Computed values

With HSE06 (partly with r2SCAN force constants) + T-matrix and Boltzmann transport, we obtain for N in an interstitial position (N_i) in zinc blende SiC (charge state +1, 2 unpaired electrons, free-carrier scattering neglected, defect concentration 1 × 10²⁰ cm⁻³) (remark: the same calculation in r2SCAN missed its lab check on dopants that give free carriers; the defect's scattering is probably a little low; leaves out scattering by the defect's spin or reorientation; may not be converged in the phonon mesh; from a small supercell, whose images affect the defect strongly) a lattice thermal conductivity κ_L at 200 K of 397 W/m-K, a lattice thermal conductivity κ_L at 400 K of 208 W/m-K and a lattice thermal conductivity κ_L at 600 K of 146 W/m-K.